BaNi2Sn2O7 [No. 139] | HSE06 (remark: not the ground state) | magnetic moment: 0.33 μB per atom
MgRuGa [Pmmm] | r2SCAN (remark: without LO-TO splitting) | highest zone-center phonon: 317 cm⁻¹